Simulation summary

When Ti4SnN2Se (space group P-6m2) is calculated with DFT (r2SCAN), the interband ε2 (3 eV) is 11 and the interband ε2 (5 eV) is 7.9.